Crystal & Symmetry & Case & Functional & Lowest zone-center optical phonon frequency (negative if imaginary) [1/cm] \\
\hline
cubic TiPH & F$\bar{4}$3m, #216 & - & HSE06 & -548.7 \\
tetragonal Zr$_6$WPt & I4/mmm, #139 & with the lattice vectors of Nb$_6$WPt & r2SCAN & 80.20 \\
monoclinic In$_4$Al$_3$P$_6$Sb & Cm, #8 & sheared by +4.5% between the [001] and [010] axes & r2SCAN & 55.61 \\
rhombohedral VPbO$_2$ & R$\bar{3}$m, #166 & uniaxial strain ∥ [11$\bar{2}$0]: -2% & PBEsol & 32.54 \\